## amorphous Ta2O5 with 4.7 OH per 100 Å² of surface, reaction C4H9S* → C4H8 + S* + H* at a full inhibitor layer of butanethiol (bound by BuSH + OH* → C4H9S* + H2O; 3.1 per nm²), 1.27 nm² cell
rev-vdW-DF2//r²SCAN+rVV10 results
remark: r2SCAN+rVV10 missed its lab check on layers' densities and losses; one patch of a glass that a learned potential made; the slab has a lower form
activation barrier: 1.82 eV
reaction energy (to the adsorbed products): 1.40 eV
reaction energy (to the separated products): 1.89 eV
desorption energy of the gaseous product: 0.49 eV

## monoclinic (P21/c) Hf0.5Zr0.5O2 with La on 3.12% of the cation sites, Ga on 3.12% of the cation sites and compensating vacancies on 1.56% of the O sites, stress-free, one quasi-random Hf15Zr15LaGaO63 cell
r²SCAN+rVV10 results
effective coordination number of La: 5.9
mean bond length of La: 2.366 Å
effective coordination number of Hf: 6.6
mean bond length of Hf: 2.122 Å
effective coordination number of Zr: 6.6
mean bond length of Zr: 2.138 Å

## wurtzite AlN (space group P63mc), nitrogen vacancy complexed with sulfur incorporated on the nitrogen sublattice (V_N–S_N), charge 0, atom: N with 4 Al at 1.84 to 1.90 Å, 3.2 Å from the defect
PBEsol ΔSCF on r²SCAN geometries results
remark: such values missed their lab check
core-level N 1s binding-energy shift (relative to the perfect crystal): -0.47 eV

## the gas-phase reaction CH2CHI → CH2CH + I
a collision-limit estimate on ωB97M(2)//PBE0-D3(BJ) with Lindemann falloff results
remark: not checked against measurements
log10 of an upper bound on the rate constant in s⁻¹ (300 °C, in 100 Pa of N2): -10.6

## gaseous GaMe2(iPr), name: isopropyldimethylgallium
binary-encounter-Bethe (BEB) theory on Hartree-Fock orbitals with an ωB97M-V threshold results
remark: not checked against measurements
peak total electron-impact ionization cross section: 17.4 Å²
electron energy at the peak of the ionization cross section: 74 eV

## interstitial O in a stack of orthorhombic Hf0.5Zr0.5O2 between TiN(111) electrodes, 1.2 Å from the electrode's outer plane at interface 2, 6.3×10¹³ per cm²
DFT-PBEsol results
remark: one site in one model
number of Bader electrons that the electrode gains from the defect: -0.79
Bader charge of the O atom: -1.33 e

## dissociative electron capture by gaseous SbBr2(NH2) to give SbBr(NH2)⁻ and atomic bromine
B2GP-PLYP-D3(BJ)//ωB97X-D3(BJ) results
remark: not checked against measurements
thermochemical threshold energy at 0 K: 1.37 eV

## (101) face of alpha-cristobalite SiO2 carrying 4.9 hydroxyls per square nanometre as single silanols, Zr atom (in Cl3Zr; bonded to 3 Cl, and to 2 O of the surface) of the adsorbed product of the step O-SiMe3* + ZrCl4 → O-ZrCl3* + SiMe3Cl (earlier: SiMe3(NMe2) binds at O-H and loses NMe2 as HNMe2), coverage 0.61 per nm²
HSE06 ΔSCF on r²SCAN+rVV10 geometries results
remark: its lab check passed, but had no case like this; its calibration, in a metal, may not carry over; the product may have lower forms; less sure for a transition metal in a compound
core-level Zr 3d5/2 binding energy (from the vacuum level of the adsorbate-free surface, calibrated to one measured line): 188.50 eV

## intermediate in the aqueous cleavage of the Ge-Ge bond of GeH(GeH3)2-GeH3 (a cluster model of germanium) by OH⁻, 3 further explicit waters, etchant at 1 mol/L, direct path with no adduct; at this point: with the bond broken and a new group on the center
B3LYP-D4/C-PCM results
Ge-Ge distance (bond to the leaving group): 4.205 Å
Ge-O distance (new bond): 1.852 Å
angle between the new bond and the bond to the leaving group: 50 degrees

## 2×1 reconstruction of the Si0.5Ge0.5 (100) surface terminated with one chlorine per dimerized atom, reaction SiHCl3 → SiHCl2* + Cl* (opening one of the surface's Si-Ge bonds), 1.22 nm² cell
r²SCAN+rVV10 results
remark: not checked against measurements; one random arrangement of the alloy
reaction energy (from the separated reactants to the adsorbed products): 1.30 eV

## amorphous In-Ga-O with In:Ga = 3:1, O atom (bonded to 4 In; 3.64 Å from the defect) at an O vacancy holding two H (charge +2; as one H on metal and a hydroxyl; the missing O was bonded to 1 In and 2 Ga; nearest metals Ga at 1.7 Å, Ga at 2.2 Å, In at 2.4 Å, In at 3.2 Å and Ga at 3.4 Å)
DFT (r2SCAN) results
remark: not checked against measurements; a learned potential made the glass; includes a lasting rearrangement of the glass; without the cell's charged background, about 0.2 eV higher per unit of positive charge; with the core hole its sign may differ
initial-state O 1s binding-energy shift (relative to its element's mean in the defect-free film): 0.43 eV
initial-state O 1s binding-energy shift (relative to the same atom without the defect): 0.10 eV

## gas-phase dissociative ionization e⁻ + MeCN → CN⁺ + CH3 + 2 e⁻, parent molecule: acetonitrile
r²SCAN-D4//ωB97X-D3(BJ) results
thermochemical threshold energy at 0 K: 18.99 eV

## amorphous 2:2:1 indium-gallium-zinc oxide, In atom (bonded to 5 O; 3.89 Å from the defect) at interstitial H (charge -1; as H on metal; nearest metals In at 1.8 Å, Ga at 1.9 Å, Zn at 3.3 Å, In at 3.4 Å and In at 3.4 Å)
DFT (r2SCAN) results
remark: not checked against measurements; a learned potential made the glass; usually not the lowest form at this charge; includes a lasting rearrangement of the glass; without the cell's charged background, about 0.2 eV higher per unit of positive charge; with the core hole its sign may differ
initial-state In 1s binding-energy shift (relative to its element's mean in the defect-free film): -0.34 eV
initial-state In 1s binding-energy shift (relative to the same atom without the defect): 0.00 eV

## periclase (MgO), V_Mg-mediated Al_Mg diffusion, path: the lowest for long-range travel, charge -1
DFT-PBEsol results
remark: not checked against measurements
migration barrier: 2.20 eV

## Mn–In pair (neutral atoms, isolated), lowest electronic state found
scalar-relativistic r²SCAN results
energy of the next electron configuration found above the lowest (0.3 Å apart): 0.46 eV
energy of the next electron configuration found above the lowest (0.45 Å apart): 0.67 eV
energy of the next electron configuration found above the lowest (0.5 Å apart): 0.41 eV
energy of the next electron configuration found above the lowest (0.6 Å apart): 0.28 eV
energy of the next electron configuration found above the lowest (0.7 Å apart): 0.60 eV
energy of the next electron configuration found above the lowest (0.8 Å apart): 0.72 eV

## RuSi (space group Pm-3m), aluminum incorporated on the ruthenium sublattice (Al_Ru)
RPBE results
remark: not checked against measurements
formation energy relative to that of Al's most stable site (extreme Ru-rich limit, where a native defect costs no energy): 3.28 eV
formation energy relative to that of Al's most stable site (extreme Si-rich limit, where a native defect costs no energy): 0.79 eV
formation energy relative to that of Al's most stable site (chemical potentials midway between their two extremes): 2.03 eV